First-principles data

rutile (TiO<sub>2</sub>), substitutional strontium on the titanium site / HSE06 / displacement of the Sr atom from the lattice site (charge 0) 0.56 Å